Calculated properties

| Formula | Symmetry | System | Functional | Result | expt. |
|---|---|---|---|---|---|
| W₇Os₃B₂C₆ | P6̄m2, hexagonal | treated as non-magnetic | DFT (r2SCAN) | computed VBM–CBM gap 0.00 eV | - |
| LiYZr2O6 | Pca21 | - | DFT (r2SCAN) | heat of formation -3.54 eV/atom | - |
| spinel NiFe₂O₄ | - | - | r2SCAN+U | atomic volume 10.8 A^3/atom | - |
| Zn₂Fe(CN)₆ | P3̄1m, trigonal | - | r2SCAN+rVV10 | density 3.03 g/cc; formation energy with respect to competing phases 245 meV/atom; cohesive energy 5.42 eV/atom | Zn2Fe(CN)6 (phase not stated): density 1.85 g/cm³ (powder, 298 K) |
| LiYHfO4 | I-4m2 | - | hybrid DFT (HSE06) | atomic volume 13.2 A^3/atom | - |
| RbMnOF | Cc, monoclinic | - | DFT (r2SCAN) | magnetic moment per atom 0.00 μB per atom | - |
| TaZn₃ | Pm3̄m, cubic | compare: unasked | DFT (LDA) | computed LDA band gap 0.00 eV | - |
| BaCaMn2O6 | C2221 | - | r2SCAN+U | heat of formation -2.51 eV/atom | - |
| LiTiVO₅ | Aem2, orthorhombic | - | hybrid DFT (HSE06) | computed E_g (direct) 3.93 eV | - |
| BaCoTeO₆ | P312, trigonal | - | r2SCAN+U | heat of formation -1.70 eV/atom | - |
| ZrRhAs | Pnma, orthorhombic | - | DFT (r2SCAN) | computed VBM–CBM gap 0.00 eV | - |
| BaPd₄Se₆ | C2/m, monoclinic | - | DFT (r2SCAN) | magnetic moment per atom 0.00 μB per atom | - |